Relaxed structures from a DFT study of these cases:
- an N vacancy with added 2 H near the interface of SiO2 on the polar faces of GaN
- an N vacancy near the interface of SiO2 on the polar faces of GaN

They can include metastable forms and reference structures, such as a clean host or a free molecule. Learned potentials proposed many of the starting structures, and made any amorphous part.

A periodic cell (Ga79H8N74O73Si33, charge +2, net moment 1 μB), relaxed in r2SCAN:
267
Lattice="11.4786 0 0 -0.4415 11.4701 0 0.483 -0.349 25.1699" pbc="T T T"
N 2.297 8.878 0.435
N 8.457 7.232 0.517
N 4.597 11.145 0.592
N 9.381 4.212 0.705
N 6.249 4.915 0.746
N 3.223 5.767 0.716
N 0.116 6.509 0.72
N 5.412 8.047 0.682
N 1.013 3.501 0.848
N 10.71 9.594 0.828
N 7.725 10.383 0.839
N 1.889 0.491 0.853
N 10.318 1.217 0.906
N 7.199 1.956 0.891
N 4.113 2.759 0.965
Ga 10.254 7.766 1.243
Ga 4.072 9.382 1.198
Ga 3.724 0.916 1.327
Ga 8.015 5.462 1.26
Ga 1.88 7.093 1.251
Ga 7.198 8.581 1.316
Ga 1.029 10.121 1.313
Ga 6.76 0.144 1.364
Ga 8.979 2.459 1.424
Ga 2.765 4.032 1.43
Ga 11.124 4.768 1.353
Ga 4.998 6.238 1.358
Ga 0.566 1.738 1.491
Ga 5.885 3.218 1.514
Ga 9.456 10.92 1.484
N 1.904 7.084 3.244
N 10.256 7.812 3.247
N 4.098 9.354 3.214
N 6.761 0.157 3.339
N 3.689 0.927 3.323
N 11.155 4.759 3.322
N 8.067 5.529 3.264
N 4.993 6.294 3.309
N 7.197 8.571 3.281
N 1.028 10.105 3.284
N 0.591 1.718 3.42
N 8.96 2.47 3.387
N 5.88 3.225 3.435
N 2.774 4.017 3.372
N 9.425 10.881 3.416
Ga 1.923 0.417 3.94
Ga 9.386 4.27 3.946
Ga 3.222 5.815 3.932
Ga 0.13 6.56 3.881
Ga 8.514 7.296 3.921
Ga 5.418 8.088 3.901
Ga 2.358 8.849 3.914
Ga 10.748 9.578 3.93
Ga 4.553 11.115 3.939
Ga 10.297 1.206 4.007
Ga 7.202 1.934 3.995
Ga 4.095 2.715 3.976
Ga 1.008 3.513 3.988
Ga 6.318 5.032 3.959
Ga 7.643 10.353 3.951
N 1.912 0.426 5.907
N 7.197 1.951 5.949
N 4.101 2.734 5.938
N 1.013 3.507 5.937
N 9.394 4.27 5.915
N 6.309 5.038 5.925
N 3.243 5.816 5.893
N 0.143 6.565 5.87
N 8.519 7.309 5.916
N 5.439 8.09 5.894
N 2.368 8.86 5.891
N 10.758 9.599 5.901
N 7.65 10.36 5.926
N 4.564 11.126 5.921
N 10.303 1.2 5.967
Ga 3.672 0.937 6.519
Ga 0.609 1.71 6.54
Ga 8.962 2.479 6.53
Ga 5.877 3.248 6.533
Ga 2.782 4.04 6.516
Ga 11.164 4.786 6.514
Ga 8.066 5.519 6.538
Ga 1.913 7.077 6.505
Ga 10.298 7.829 6.5
Ga 7.194 8.591 6.533
Ga 1.038 10.122 6.532
Ga 9.426 10.864 6.53
Ga 6.773 0.166 6.553
Ga 4.997 6.317 6.554
Ga 4.126 9.35 6.555
N 6.797 0.171 8.528
N 3.677 0.955 8.483
N 0.63 1.714 8.526
N 8.957 2.477 8.483
N 5.882 3.262 8.503
N 2.776 4.07 8.462
N 11.161 4.79 8.479
N 8.055 5.503 8.54
N 5.016 6.329 8.546
N 1.923 7.085 8.457
N 10.282 7.846 8.495
N 1.048 10.135 8.512
N 9.442 10.864 8.496
N 7.217 8.589 8.552
N 4.152 9.354 8.554
Ga 10.297 1.204 9.035
Ga 4.081 2.776 9.037
Ga 8.531 7.287 8.981
Ga 7.196 1.978 9.124
Ga 1.032 3.54 9.086
Ga 9.42 4.233 9.113
Ga 0.161 6.583 9.066
Ga 2.35 8.842 9.122
Ga 4.57 11.181 9.091
Ga 1.952 0.428 9.154
Ga 6.27 5.02 9.203
Ga 3.235 5.828 9.162
Ga 5.478 8.078 9.217
Ga 10.775 9.617 9.159
Ga 7.697 10.374 9.174
N 4.038 2.833 10.931
H 8.421 6.967 10.917
N 10.313 1.236 10.961
N 0.173 6.61 10.966
N 7.172 2.01 11.104
N 0.996 3.543 11.076
N 9.411 4.221 11.084
N 3.255 5.845 11.095
N 2.367 8.862 11.078
N 10.854 9.646 11.127
N 7.758 10.424 11.127
N 4.551 11.227 11.07
N 1.988 0.479 11.273
N 6.246 5.022 11.278
N 5.482 8.131 11.286
Ga 0.577 1.736 11.44
Ga 4.092 9.436 11.465
Ga 11.18 4.859 11.614
Ga 8.063 5.423 11.631
Ga 6.784 0.247 11.713
Ga 3.784 1.122 11.716
Ga 8.978 2.42 11.722
Ga 5.752 3.166 11.715
Ga 9.551 10.938 11.723
Ga 2.769 4.074 11.764
Ga 1.924 7.066 11.811
Ga 10.546 7.889 11.882
Ga 1.118 10.133 11.903
Ga 4.914 6.332 11.991
Ga 6.915 9.052 12.187
O 4.956 2.003 13.179
O 6.094 10.71 13.246
H 2.749 3.957 13.283
O 11.071 5.416 13.343
H 1.742 6.971 13.316
O 10.64 -0.062 13.372
O 8.855 1.907 13.459
O 8.412 5.482 13.5
O 1.387 9.667 13.628
O 4.838 6.344 13.823
O 7.503 8.773 13.89
H 7.68 5.706 14.124
Si 9.662 0.801 14.342
Si 9.904 5.408 14.393
Si 6.965 10.18 14.569
Si 4.95 2.383 14.796
O 6.108 3.553 14.887
O 3.164 8.053 14.911
Si 2.298 9.431 14.931
O 3.396 10.644 14.947
O 8.135 11.217 14.959
Si 3.912 6.632 15.141
O 9.89 4.066 15.238
O 3.486 2.886 15.263
O 2.788 5.442 15.304
O 9.777 6.711 15.331
O 10.54 1.541 15.487
O 5.402 1.112 15.676
O 0.904 3.455 15.715
O 5.875 10.087 15.749
Si 2.446 3.971 15.913
O 7.46 5.7 15.894
Si 4.57 11.032 16.002
Si 10.845 3.03 16.056
Si 6.802 4.188 16.221
O 1.438 9.464 16.278
Si 8.596 6.816 16.447
O 4.785 6.72 16.543
O 8.203 8.379 16.645
O 7.869 3.156 16.823
O 10.431 9.83 16.884
O 5.62 4.388 17.292
O 2.653 4.031 17.488
Si 8.969 9.542 17.524
Si 0.437 9.554 17.521
O 4.052 10.816 17.5
O 10.34 3.115 17.607
O 8.002 10.822 17.719
Si 5.253 5.869 17.871
O 9.12 6.29 17.869
Si 8.794 3.045 18.168
O 0.47 8.146 18.338
O 0.881 10.779 18.501
O 6.62 6.336 18.656
O 8.506 1.666 18.927
Si 2.71 4.799 18.898
O 4.049 5.731 18.924
Si 4.765 -0.209 19.043
Si 7.916 0.168 19.042
O 9.313 9.059 19.03
O 6.325 0.168 19.131
O 1.424 5.755 19.094
Si 8.136 5.857 19.098
O 8.345 4.246 19.173
O 3.935 1.155 19.306
Si 0.967 7.229 19.585
Si 1.117 -0.203 20.049
O 2.787 3.607 19.959
O 3.91 10.017 20.007
O 2.261 7.931 20.248
O 1.599 1.314 20.343
Si 3.053 2.064 20.328
Si 9.379 10.004 20.363
O 8.036 10.899 20.375
O 10.59 11.071 20.39
O 8.597 6.555 20.465
O 11.23 7.013 20.653
Si 2.784 9.3 20.939
O 1.526 10.314 21.033
Si 9.781 7.286 21.309
O 9.53 8.877 21.489
O 3.909 2.203 21.689
O 5.344 0.062 22.306
O 3.212 8.917 22.462
Si 4.823 1.494 22.801
O 9.661 6.715 22.842
O 5.73 8.977 23.388
O 4.919 4.486 23.504
O 11.077 4.581 23.546
O 1.088 7.67 23.525
O 9.766 2.234 23.63
O 6.044 2.254 23.563
O 8.365 4.426 23.639
O 2.326 5.068 23.559
O 1.128 1.216 23.733
O 6.974 6.577 23.655
Ga 5.606 10.72 23.746
O 7.793 -0.233 23.797
O 4.279 6.93 23.8
O 8.333 8.646 23.823
Si 2.267 8.715 23.782
O 9.921 10.666 23.818
Ga 0.755 5.911 23.919
Si 8.529 7.059 23.944
O 1.638 10.221 23.874
O 3.713 1.036 23.964
Si 9.793 3.777 24.045
Ga 6.604 4.02 23.954
Ga 10.863 0.909 24.093
Si 3.778 5.404 24.083
Si 5.737 7.58 24.075
Si 8.453 10.183 24.232
Si 2.314 0.298 24.26
H 7.657 1.579 25.033
H 1.506 3.101 24.994
H 11.139 9.364 24.98
H 4.676 2.44 25.119

A periodic cell (Ga79H8N74O73Si33, charge +1), relaxed in r2SCAN:
267
Lattice="11.4786 0 0 -0.4415 11.4701 0 0.483 -0.349 25.1699" pbc="T T T"
N 2.298 8.848 0.435
N 8.453 7.2 0.505
N 4.588 11.112 0.601
N 9.373 4.18 0.698
N 6.243 4.879 0.748
N 3.219 5.731 0.711
N 0.114 6.479 0.711
N 5.404 8.009 0.683
N 1.004 3.465 0.845
N 10.701 9.56 0.825
N 7.711 10.354 0.844
N 1.878 0.459 0.851
N 10.307 1.189 0.904
N 7.189 1.923 0.9
N 4.104 2.721 0.97
Ga 10.246 7.731 1.241
Ga 4.068 9.347 1.21
Ga 3.711 0.88 1.341
Ga 11.116 4.735 1.347
Ga 8.008 5.431 1.259
Ga 1.878 7.06 1.252
Ga 7.191 8.546 1.315
Ga 1.022 10.087 1.308
Ga 6.748 0.111 1.381
Ga 8.968 2.428 1.432
Ga 2.756 3.994 1.43
Ga 4.992 6.201 1.365
Ga 0.555 1.701 1.497
Ga 5.873 3.183 1.525
Ga 9.445 10.889 1.483
N 1.897 7.038 3.241
N 10.246 7.768 3.24
N 4.087 9.31 3.22
N 6.743 0.113 3.348
N 3.672 0.882 3.332
N 11.138 4.709 3.31
N 8.051 5.486 3.257
N 4.981 6.248 3.312
N 7.181 8.528 3.277
N 1.018 10.063 3.274
N 0.572 1.668 3.422
N 8.94 2.427 3.391
N 5.86 3.181 3.444
N 2.758 3.968 3.368
N 9.405 10.841 3.412
Ga 9.368 4.228 3.949
Ga 3.211 5.759 3.938
Ga 0.121 6.507 3.874
Ga 8.499 7.252 3.919
Ga 5.405 8.04 3.914
Ga 2.343 8.807 3.916
Ga 10.737 9.541 3.92
Ga 1.905 0.37 3.955
Ga 10.277 1.161 4.02
Ga 7.181 1.889 4.011
Ga 4.074 2.669 3.997
Ga 0.991 3.464 3.989
Ga 6.306 4.987 3.972
Ga 7.626 10.307 3.96
Ga 4.536 11.07 3.956
N 1.889 0.37 5.916
N 0.987 3.443 5.928
N 9.361 4.223 5.911
N 6.294 4.982 5.931
N 3.23 5.74 5.891
N 0.138 6.491 5.851
N 8.506 7.261 5.9
N 5.419 8.029 5.902
N 2.347 8.812 5.888
N 10.745 9.56 5.877
N 7.625 10.304 5.928
N 4.54 11.071 5.931
N 10.272 1.145 5.977
N 7.162 1.893 5.958
N 4.069 2.676 5.957
Ga 8.927 2.433 6.538
Ga 2.74 3.975 6.55
Ga 11.137 4.709 6.515
Ga 1.912 7.018 6.481
Ga 10.302 7.781 6.455
Ga 7.178 8.53 6.55
Ga 9.401 10.799 6.538
Ga 6.747 0.104 6.575
Ga 3.645 0.875 6.551
Ga 0.583 1.653 6.558
Ga 5.846 3.196 6.557
Ga 8.044 5.484 6.559
Ga 4.977 6.251 6.573
Ga 4.105 9.293 6.569
Ga 1.014 10.069 6.553
N 1.943 7.016 8.414
N 10.337 7.792 8.396
N 6.76 0.092 8.55
N 3.635 0.874 8.51
N 0.583 1.639 8.525
N 8.902 2.433 8.477
N 5.832 3.203 8.517
N 2.699 3.983 8.5
N 11.114 4.685 8.472
N 1.016 10.076 8.54
N 9.407 10.776 8.506
N 8.022 5.492 8.554
N 4.983 6.242 8.553
N 7.204 8.511 8.554
N 4.125 9.285 8.558
Ga 10.245 1.143 9.014
Ga 0.181 6.483 8.953
Ga 8.598 7.266 8.991
Ga 7.145 1.911 9.135
Ga 4.029 2.7 9.065
Ga 9.344 4.2 9.129
Ga 2.322 8.767 9.124
Ga 4.531 11.104 9.133
Ga 1.894 0.378 9.22
Ga 0.954 3.429 9.177
Ga 6.253 4.956 9.248
Ga 3.204 5.739 9.179
Ga 5.451 7.994 9.218
Ga 10.75 9.534 9.165
Ga 7.659 10.289 9.206
H 9.08 7.353 10.629
N 0.261 6.456 10.825
N 10.178 1.139 10.896
N 3.93 2.716 10.951
N 7.092 1.905 11.088
N 9.268 4.226 11.088
N 3.197 5.719 11.111
N 2.313 8.765 11.081
N 4.501 11.12 11.133
N 0.835 3.4 11.212
N 5.394 8.021 11.249
N 10.772 9.476 11.241
N 7.702 10.238 11.182
N 1.887 0.384 11.28
N 6.142 4.89 11.278
Ga 4.049 9.322 11.48
Ga 11.045 4.823 11.565
Ga 10.48 7.609 11.601
Ga 6.766 0.114 11.73
Ga 0.384 1.54 11.713
Ga 8.883 2.381 11.665
Ga 5.657 3.045 11.735
Ga 9.49 10.868 11.712
Ga 3.699 1.012 11.752
Ga 2.664 3.956 11.803
Ga 1.891 6.961 11.789
Ga 1.08 10.029 11.925
Ga 7.863 5.261 11.974
Ga 4.856 6.224 11.983
H 7.74 7.043 12.05
Ga 7.047 8.601 12.103
O 10.414 6.164 12.926
O 10.932 0.315 13.191
O 4.862 2.035 13.222
H 2.666 3.893 13.327
H 1.59 6.92 13.288
O 8.939 2.017 13.435
O 6.647 -0.132 13.484
O 8.194 5.066 13.715
O 1.483 9.805 13.664
O 4.814 6.362 13.804
O 7.318 8.962 13.845
Si 9.819 0.958 14.268
Si 9.61 5.595 14.256
Si 7.049 10.425 14.505
Si 4.968 2.459 14.819
O 6.055 3.681 14.842
O 3.185 8.107 14.839
O 8.495 11.162 14.787
O 10.379 4.345 14.887
Si 2.404 9.523 14.946
O 3.554 10.682 14.973
Si 3.924 6.694 15.125
O 9.588 6.864 15.243
O 3.534 2.961 15.339
O 2.796 5.517 15.312
O 10.591 1.732 15.451
O 5.434 1.252 15.77
O 1.052 3.448 15.76
O 6.09 10.328 15.809
Si 10.951 3.242 15.933
Si 2.528 4.056 15.966
O 7.315 5.951 16.002
Si 4.705 11.143 16.029
Si 6.775 4.397 16.117
O 1.565 9.56 16.309
Si 8.493 7.013 16.421
O 4.748 6.828 16.549
O 7.945 3.413 16.632
O 8.206 8.595 16.639
O 10.54 9.903 16.85
O 5.634 4.496 17.273
O 10.355 3.421 17.44
O 2.693 4.177 17.541
Si 0.524 9.608 17.52
Si 9.059 9.701 17.485
O 4.161 10.866 17.518
O 8.165 11.035 17.66
O 9.111 6.515 17.829
Si 5.274 5.978 17.857
Si 8.819 3.272 18.004
O 0.534 8.178 18.3
O 0.945 10.805 18.547
O 6.612 6.49 18.664
O 8.547 1.883 18.762
Si 4.886 -0.145 19.049
Si 8.03 0.366 18.962
Si 2.781 4.91 18.959
O 4.1 5.861 18.955
Si 8.142 6.024 19.04
O 9.393 9.237 19.006
O 6.441 0.277 19.104
O 8.354 4.415 19.062
O 1.483 5.834 19.232
O 4.029 1.202 19.335
Si 1.003 7.333 19.607
O 2.929 3.696 19.992
O 4.057 10.069 20.023
Si 1.22 -0.109 20.071
O 2.271 8.097 20.249
O 1.65 1.441 20.27
Si 3.131 2.135 20.32
O 8.182 11.15 20.314
O 8.61 6.668 20.433
Si 9.444 10.145 20.359
O 10.725 11.116 20.498
O 11.238 7.18 20.655
Si 2.892 9.413 20.956
O 1.724 10.526 21.078
Si 9.771 7.402 21.293
O 9.463 8.987 21.475
O 3.93 2.213 21.721
O 5.358 0.049 22.319
O 3.257 8.953 22.48
Si 4.827 1.474 22.82
O 9.66 6.764 22.806
O 5.734 8.954 23.402
O 4.927 4.472 23.495
O 11.057 4.587 23.538
O 1.133 7.634 23.495
O 6.04 2.23 23.599
O 9.774 2.221 23.612
O 8.363 4.416 23.631
O 2.327 5.025 23.556
O 6.97 6.554 23.647
O 1.122 1.184 23.729
O 7.787 -0.251 23.8
O 4.268 6.907 23.796
O 8.316 8.628 23.833
Si 2.291 8.696 23.776
O 9.912 10.644 23.83
Ga 5.599 10.695 23.764
Ga 0.765 5.889 23.913
Si 8.526 7.041 23.928
O 1.616 10.183 23.883
O 3.707 0.995 23.964
Si 9.789 3.76 24.039
Ga 6.604 4 23.964
Ga 10.854 0.887 24.094
Si 3.777 5.374 24.08
Si 5.732 7.551 24.077
Si 8.442 10.163 24.239
Si 2.304 0.263 24.258
H 7.638 1.543 25.043
H 1.5 3.057 24.991
H 11.13 9.335 24.978
H 4.678 2.399 25.125

A periodic cell (Ga79H8N74O73Si33, charge +3), relaxed in r2SCAN:
267
Lattice="11.4786 0 0 -0.4415 11.4701 0 0.483 -0.349 25.1699" pbc="T T T"
N 2.299 8.863 0.436
N 8.454 7.214 0.529
N 4.593 11.13 0.595
N 9.38 4.196 0.712
N 3.223 5.75 0.716
N 0.116 6.494 0.722
N 5.41 8.032 0.686
N 1.012 3.482 0.849
N 6.249 4.898 0.753
N 10.707 9.574 0.832
N 1.884 0.472 0.853
N 10.316 1.202 0.908
N 7.197 1.941 0.898
N 7.72 10.37 0.853
N 4.111 2.74 0.97
Ga 1.882 7.078 1.245
Ga 10.251 7.746 1.242
Ga 4.07 9.368 1.195
Ga 3.718 0.898 1.324
Ga 11.124 4.75 1.347
Ga 8.013 5.443 1.261
Ga 7.195 8.566 1.317
Ga 1.028 10.103 1.305
Ga 6.753 0.13 1.365
Ga 8.978 2.441 1.424
Ga 2.764 4.014 1.424
Ga 4.998 6.222 1.355
Ga 0.564 1.718 1.491
Ga 5.882 3.2 1.517
Ga 9.456 10.906 1.481
N 1.905 7.063 3.246
N 4.094 9.337 3.216
N 6.754 0.139 3.345
N 3.682 0.906 3.329
N 11.154 4.734 3.323
N 8.065 5.508 3.276
N 4.991 6.274 3.311
N 10.254 7.79 3.258
N 7.194 8.552 3.291
N 1.026 10.086 3.281
N 0.587 1.693 3.425
N 8.956 2.447 3.393
N 5.875 3.204 3.443
N 2.772 3.994 3.371
N 9.422 10.863 3.419
Ga 1.918 0.393 3.942
Ga 9.385 4.245 3.938
Ga 3.222 5.788 3.923
Ga 0.133 6.533 3.868
Ga 8.51 7.275 3.916
Ga 5.409 8.069 3.892
Ga 2.354 8.832 3.908
Ga 10.748 9.563 3.919
Ga 7.64 10.34 3.943
Ga 4.548 11.096 3.938
Ga 10.295 1.184 4.009
Ga 7.197 1.914 3.997
Ga 4.088 2.692 3.976
Ga 1.008 3.487 3.982
Ga 6.312 5.011 3.955
N 1.905 0.397 5.92
N 4.092 2.707 5.947
N 1.013 3.474 5.936
N 9.389 4.239 5.917
N 6.304 5.013 5.93
N 3.247 5.781 5.889
N 0.151 6.527 5.868
N 8.515 7.287 5.944
N 5.424 8.068 5.892
N 2.359 8.842 5.894
N 10.757 9.582 5.895
N 7.647 10.347 5.925
N 4.557 11.104 5.928
N 10.299 1.172 5.981
N 7.19 1.93 5.957
Ga 3.664 0.91 6.524
Ga 0.605 1.682 6.545
Ga 8.956 2.449 6.532
Ga 5.866 3.222 6.532
Ga 2.775 4.012 6.52
Ga 11.163 4.744 6.497
Ga 8.06 5.48 6.517
Ga 4.993 6.294 6.548
Ga 1.928 7.051 6.479
Ga 10.321 7.81 6.456
Ga 7.17 8.587 6.501
Ga 1.028 10.097 6.543
Ga 9.423 10.835 6.534
Ga 6.763 0.145 6.551
Ga 4.115 9.331 6.555
N 1.949 7.056 8.428
N 6.785 0.146 8.533
N 3.66 0.922 8.497
N 0.622 1.681 8.541
N 8.947 2.45 8.494
N 5.868 3.242 8.509
N 2.76 4.039 8.48
N 11.154 4.731 8.469
N 5.016 6.306 8.545
N 10.312 7.812 8.469
N 7.202 8.58 8.542
N 1.02 10.097 8.546
N 9.44 10.819 8.515
N 8.055 5.487 8.573
N 4.142 9.33 8.564
Ga 8.539 7.29 8.764
Ga 10.29 1.169 9.034
Ga 4.069 2.743 9.043
Ga 0.194 6.523 8.972
Ga 7.179 1.953 9.117
Ga 1.023 3.494 9.106
Ga 9.414 4.204 9.113
Ga 2.341 8.808 9.119
Ga 4.56 11.155 9.098
Ga 1.935 0.393 9.172
Ga 6.26 4.999 9.203
Ga 3.241 5.796 9.16
Ga 5.469 8.055 9.215
Ga 10.755 9.564 9.189
Ga 7.685 10.358 9.181
N 4.014 2.792 10.943
N 0.251 6.516 10.853
N 10.292 1.171 10.955
N 7.149 1.988 11.093
N 0.965 3.494 11.147
N 9.4 4.192 11.116
N 3.272 5.805 11.1
N 2.342 8.819 11.083
N 7.733 10.402 11.134
N 4.533 11.197 11.089
N 10.763 9.463 11.239
N 1.946 0.41 11.292
N 6.245 5.009 11.266
H 8.755 7.021 11.301
N 5.469 8.112 11.286
Ga 0.54 1.668 11.502
Ga 4.065 9.407 11.466
Ga 11.16 4.845 11.569
Ga 6.765 0.232 11.726
Ga 3.752 1.077 11.724
Ga 8.956 2.366 11.701
Ga 5.733 3.136 11.72
Ga 8.043 5.373 11.681
Ga 10.504 7.625 11.724
Ga 2.768 4.041 11.784
Ga 1.939 7.02 11.787
Ga 9.517 10.88 11.754
Ga 1.078 10.052 11.941
Ga 4.921 6.317 11.994
Ga 6.875 9.049 12.205
O 10.602 6.1 13.045
O 4.969 2.009 13.192
H 2.763 3.95 13.305
H 1.668 6.901 13.285
O 6.113 10.692 13.263
O 10.677 0.001 13.35
O 8.791 1.88 13.437
O 8.202 5.535 13.56
O 1.415 9.676 13.662
O 4.913 6.37 13.828
O 7.559 8.776 13.878
H 7.439 5.738 14.15
Si 9.665 0.834 14.324
Si 9.728 5.65 14.329
Si 7.009 10.174 14.582
Si 4.978 2.394 14.809
O 6.091 3.609 14.895
O 10.115 4.22 14.885
O 3.199 8.063 14.874
Si 2.334 9.443 14.96
O 3.429 10.655 14.989
O 8.193 11.206 14.952
Si 3.964 6.658 15.138
O 3.523 2.888 15.305
O 2.855 5.457 15.274
O 10.524 1.667 15.416
O 9.672 6.844 15.373
O 0.967 3.501 15.621
O 5.46 1.125 15.672
O 5.919 10.094 15.757
Si 10.887 3.168 15.908
Si 2.495 4.003 15.91
O 7.415 5.769 15.951
Si 4.621 11.049 16.023
Si 6.773 4.242 16.237
O 1.47 9.452 16.303
O 4.812 6.754 16.549
Si 8.51 6.918 16.512
O 7.905 3.235 16.744
O 8.136 8.482 16.692
O 10.444 9.836 16.872
O 5.613 4.415 17.331
O 10.348 3.347 17.434
O 2.612 4.106 17.488
Si 0.445 9.557 17.531
Si 8.982 9.616 17.543
O 4.135 10.847 17.529
O 8.046 10.918 17.713
Si 5.251 5.91 17.895
O 9.103 6.401 17.902
Si 8.843 3.151 18.086
O 0.46 8.146 18.336
O 0.879 10.782 18.513
O 6.612 6.382 18.683
O 8.621 1.759 18.842
Si 2.706 4.843 18.918
O 4.032 5.794 18.925
Si 7.983 0.281 19.031
O 9.329 9.141 19.047
Si 4.843 -0.168 19.072
O 6.391 0.287 19.141
O 8.363 4.308 19.121
Si 8.133 5.916 19.122
O 1.421 5.785 19.168
O 3.967 1.166 19.331
Si 0.97 7.276 19.612
O 2.846 3.638 19.951
O 4.015 10.032 20.019
Si 1.162 -0.163 20.056
O 2.264 8.014 20.233
O 1.603 1.376 20.294
Si 3.074 2.091 20.329
Si 9.401 10.067 20.393
O 8.105 11.029 20.371
O 8.596 6.583 20.497
O 10.658 11.073 20.464
O 11.228 7.094 20.68
Si 2.851 9.351 20.939
O 1.648 10.428 21.037
Si 9.775 7.335 21.335
O 9.476 8.919 21.508
O 3.898 2.211 21.71
O 5.348 0.065 22.305
O 3.235 8.926 22.464
Si 4.819 1.49 22.81
O 9.672 6.735 22.857
O 5.731 8.967 23.393
O 4.928 4.485 23.498
O 1.11 7.649 23.514
O 6.037 2.246 23.581
O 9.76 2.222 23.636
O 8.368 4.427 23.647
O 11.075 4.571 23.552
O 2.328 5.045 23.562
O 1.124 1.198 23.733
O 6.971 6.562 23.659
Ga 5.603 10.711 23.742
O 7.79 -0.243 23.808
O 4.272 6.923 23.804
Si 2.281 8.702 23.773
O 9.916 10.649 23.833
Ga 0.76 5.897 23.915
O 8.318 8.631 23.851
O 1.631 10.199 23.878
O 3.712 1.012 23.969
Si 9.793 3.765 24.049
Ga 6.606 4.011 23.957
Si 8.525 7.043 23.955
Ga 10.858 0.895 24.091
Si 3.779 5.391 24.08
Si 5.735 7.569 24.076
Si 8.446 10.17 24.244
Si 2.309 0.278 24.256
H 7.653 1.564 25.04
H 1.504 3.078 24.994
H 11.135 9.344 24.984
H 4.685 2.42 25.124
